Computed values

Within RPBE + defect scattering theory, NiSi (Pnma, #62) (remark: not checked against measurements; this defect holds the excess only above a site fraction of about 5e-08 at 400 °C) is found to have a residual resistivity per at.% excess Ni in the dilute limit, with Ni_Si antisite defects of 10.2 μΩ·cm.